Computed values

the a-Ti<sub>0.9</sub>Ga<sub>0.1</sub>O<sub>1.95</sub>/4H-SiC insulator-semiconductor interface was studied in r2SCAN meta-GGA (remark: a learned potential made the glass), where its gate dielectric density equals 3.350 g/cm³ and its high-frequency dielectric constant of the insulator equals 4.350.

the a-TiO<sub>2</sub>/4H-SiC insulator-semiconductor interface was studied in r2SCAN meta-GGA (remark: a learned potential made the glass), where its gate dielectric density equals 3.211 g/cm³ and its high-frequency dielectric constant of the insulator equals 4.547.

Within r2SCAN meta-GGA, amorphous Ti0.7Mg0.3O1.7 on Ge (remark: a learned potential made the glass; this method failed its lab check) is found to have a gate dielectric density of 3.322 g/cm³ and a high-frequency dielectric constant of the insulator of 4.204.

Within r2SCAN meta-GGA, the a-BaO/silicon insulator-semiconductor interface (remark: a learned potential made the glass; this method failed its lab check) is found to have a gate dielectric density of 5.281 g/cm³ and a high-frequency dielectric constant of the insulator of 3.736.

Within r2SCAN meta-GGA, the a-Sc<sub>2</sub>O<sub>3</sub>/InGaAs<sub>2</sub> insulator-semiconductor interface (remark: a learned potential made the glass; this method failed its lab check) is found to have a gate dielectric density of 3.718 g/cm³ and a high-frequency dielectric constant of the insulator of 4.258.

Within r2SCAN meta-GGA, the a-Al<sub>0.8</sub>B<sub>0.2</sub>O<sub>1.5</sub>/ML molybdenum disulfide insulator-semiconductor interface (remark: a learned potential made the glass; this method failed its lab check) is found to have a gate dielectric density of 2.588 g/cm³ and a high-frequency dielectric constant of the insulator of 2.469.

amorphous Al0.9Sc0.1O1.5 on Ge was studied in r2SCAN meta-GGA (remark: a learned potential made the glass; this method failed its lab check), where its gate dielectric density equals 3.151 g/cm³ and its high-frequency dielectric constant of the insulator equals 2.894.

Within r2SCAN meta-GGA, the a-Sc<sub>0.9</sub>Ba<sub>0.1</sub>O<sub>1.45</sub>/gallium nitride insulator-semiconductor interface (remark: a learned potential made the glass) is found to have a gate dielectric density of 3.910 g/cm³ and a high-frequency dielectric constant of the insulator of 4.057.

Within r2SCAN meta-GGA, the a-TiO<sub>1.45</sub>N<sub>0.36</sub>/ML tungsten disulfide insulator-semiconductor interface (remark: a learned potential made the glass; this method failed its lab check) is found to have a gate dielectric density of 3.529 g/cm³ and a high-frequency dielectric constant of the insulator of 5.671.

the a-Al<sub>0.9</sub>Si<sub>0.1</sub>O<sub>1.55</sub>/SiGe insulator-semiconductor interface was studied in r2SCAN meta-GGA (remark: a learned potential made the glass; this method failed its lab check), where its gate dielectric density equals 2.859 g/cm³ and its high-frequency dielectric constant of the insulator equals 2.587.

Within r2SCAN meta-GGA, amorphous Ba0.7Si0.3O1.3 on 4H-SiC (remark: a learned potential made the glass) is found to have a gate dielectric density of 4.654 g/cm³ and a high-frequency dielectric constant of the insulator of 3.020.

the a-Sc<sub>0.7</sub>Ca<sub>0.3</sub>O<sub>1.35</sub>/silicon insulator-semiconductor interface was studied in r2SCAN meta-GGA (remark: a learned potential made the glass; this method failed its lab check), where its gate dielectric density equals 3.400 g/cm³ and its high-frequency dielectric constant of the insulator equals 3.815.

Within r2SCAN meta-GGA, the a-Ca<sub>0.8</sub>Si<sub>0.2</sub>O<sub>1.2</sub>/ML tungsten diselenide insulator-semiconductor interface (remark: a learned potential made the glass; this method failed its lab check) is found to have a gate dielectric density of 2.894 g/cm³ and a high-frequency dielectric constant of the insulator of 2.987.

Within r2SCAN meta-GGA, amorphous Al0.7Ca0.3O1.35 on SiGe3 (remark: a learned potential made the glass; this method failed its lab check) is found to have a gate dielectric density of 2.845 g/cm³ and a high-frequency dielectric constant of the insulator of 2.716.

Within r2SCAN meta-GGA, the a-AlO<sub>1.09</sub>N<sub>0.27</sub>/gallium nitride insulator-semiconductor interface (remark: a learned potential made the glass) is found to have a gate dielectric density of 2.942 g/cm³ and a high-frequency dielectric constant of the insulator of 2.980.

the a-TiO<sub>1.71</sub>N<sub>0.19</sub>/InGaAs<sub>2</sub> insulator-semiconductor interface was studied in r2SCAN meta-GGA (remark: a learned potential made the glass; this method failed its lab check), where its gate dielectric density equals 3.338 g/cm³ and its high-frequency dielectric constant of the insulator equals 4.990.